DFT results

1. NiMo2O6 (Pbcn): HSE06 calculated Eg 1.33 eV
2. VOSe (C2/m): r²SCAN+rVV10 crystal density 5.10 g/cc, decomposition energy (negative if stable) 103 meV per atom, cohesive energy of the solid 5.19 eV/atom, total density of states (TDOS) at EF 0.27 per eV per atom